Calculations on a Ga atom (bonded to 5 O at 1.88 to 2.16 Å) in melt-quenched amorphous InGaZnO4 (quench rate 3 K/ps) (quenched structure 4, no defects) with r²SCAN (remark: such values missed their lab check; a learned potential made the glass) yield a quadrupole coupling C_Q of ⁷¹Ga of -11.1 MHz and a field-gradient asymmetry η of 0.32.